Calculated properties

[r2SCAN meta-GGA] V3Re4N5 (space group P-6m2): bulk modulus B0 = 381 GPa
[r2SCAN+rVV10] monoclinic S1 Se2 (space group #5): density ρ = 4.02 g/cm3, decomposition energy ΔEd (compound minus competing phases) = 34 meV per atom, cohesive energy (E_coh) = 2.78 eV per atom